Calculated properties

Formula  Space group  System  Method  E_surf [J m⁻²]
Ca7Cu16MgS16  P-3m1, No. 164  (01-12) surface plane  r²SCAN  0.48
Mn3Al10  P6_3/mmc, No. 194  (10-11) surface plane  r²SCAN  1.46